DFT results

DFT (r2SCAN) gives ordered W$_{0.75}$Mo$_{0.25}$O$_{3}$ [#47] ((010) in-plane biaxial strain of +0.8%) (remark: doubtful) a mean electron effective mass of 0.26 m_e.

LAK predicts that Ti$_{4}$NiGaN$_{2}$ [#187] (-1.5% strain applied along the [1$\bar{1}$00] axis) has a density of states within about 0.2 eV of the Fermi level of 0.602 states/eV per atom.

GW (G₀W₀@PBE) gives Ag$_{6}$AsPO$_{8}$ [#146] (biaxially strained by -4.5% in the (10$\bar{1}$0) plane, cell otherwise fixed) a theoretical band gap of 1.25 eV.

DFT (PBEsol) predicts that Zr$_{3}$Ru$_{2}$Cu [#123] (constrained to the Zr$_{3}$Fe$_{2}$Cu lattice) has a density of states within about 0.2 eV of the Fermi level of 0.593 states/eV per atom.

DFT (PBEsol) predicts that a two-dimensional structure of SnCdSe$_{2}$ (remark: doubtful) has an electron affinity of 4.38 eV.

DFT (r2SCAN) gives Cs$_{2}$CdPb [#63] a shear modulus (Hill average) of 4.55 GPa, a Young's modulus (Hill average) of 12.00 GPa, a Poisson's ratio (Hill average) of 0.319, a longitudinal speed of sound in a polycrystal of 1.839 km/s and a transverse speed of sound in a polycrystal of 0.947 km/s.

DFT (r2SCAN) predicts that Ag7Cu [Cmmm] has a volume of 16.6 Å³/atom.

MACE-MPA-0 (machine-learned potential) gives RhCuAl$_{4}$ [#12] a bulk modulus of 133 GPa.

DFT (r2SCAN) gives CdInAsTe [R3m] an elastic constant C44 of 17.01 GPa, a Poisson's ratio (Hill average) of 0.314, a longitudinal speed of sound in a polycrystal of 3.636 km/s, a transverse speed of sound in a polycrystal of 1.893 km/s and an elastic Debye temperature of 199.3 K.

r2SCAN+rVV10 gives ZrTiSe3Te [Cm] a density of 5.490 g/cm³, a mean distance to the nearest neighbour of 2.625 Å, a lattice constant a of 14.13 Å, a lattice constant b of 3.729 Å, a lattice constant c of 6.469 Å and a β of the conventional cell of 116.7 °.

PET-OMAD-S (machine-learned potential) gives Ca$_{4}$SbS$_{2}$Cl [#139] a volume of 25.1 Å³/atom.

vdW-DF3-opt1 gives GaSnO$_{3}$ [#162] a mean electron effective mass of 0.22 m_e.

DFT (LDA) predicts that Ni$_{7}$Co [#166] (constrained to the Mn$_{7}$Co lattice) (remark: doubtful: a control may not isolate what it is meant to, or may not be quite as described) has a net magnetic moment of 0.73 μB/atom.

DFT (PBEsol) gives La$_{2}$Bi$_{4}$O$_{9}$ [#5] a formation energy of -2.04 eV/atom.

MACE-MPA-0 (machine-learned potential) gives CsRhS$_{2}$ [#160] (remark: without LO-TO splitting) a highest zone-center phonon frequency of 313 cm-1.

DFT (PBEsol) predicts that YScAu$_{2}$Si$_{2}$ [#156] (under an applied pressure of 4 GPa) has a volume of 17.9 Å³/atom.

DFT (PBEsol) predicts that La$_{2}$GdAg [#139] has a density of states within about 0.2 eV of the Fermi level of 1.426 states/eV per atom, a spin polarisation near the Fermi level of -11.11 % and a largest spin moment on one atom of 7.073 μB.

DFT (r2SCAN) predicts that PbHg$_{4}$SSe$_{4}$ [#160] has a density of 9.306 g/cm³, a mean distance to the nearest neighbour of 2.863 Å, a lattice constant a of 4.095 Å, a lattice constant c of 50.04 Å and a mean distance from the Hg site to its 6 nearest neighbours of 2.868 Å.

mBEEF predicts that Y$_{2}$AgCd [#123] ((001) in-plane biaxial strain of +3.6%) has a volume of 26.1 Å³/atom.

vdW-DF-C09 predicts that LaScAg2Cd2P4 [P3m1] has a theoretical smallest direct gap of 0.703 eV.

PET-OMAD-S (machine-learned potential) gives Sc4PtAg3 [P4/mmm] a formation energy of -0.54 eV/atom.

HSE06@PBE gives CsLuCl$_{2}$Br$_{2}$ [#160] a theoretical smallest direct gap of 5.902 eV.

SevenNet-l3i5 (machine-learned potential) gives ordered NaGaSe$_{0.5}$Te$_{1.5}$ [#42] ((010) in-plane biaxial strain of -1.2%) a volume of 27.8 Å³/atom.

PBEsol+D3(BJ) predicts that ordered In$_{0.25}$Al$_{0.75}$S [#186] has a formation energy of -0.82 eV/atom.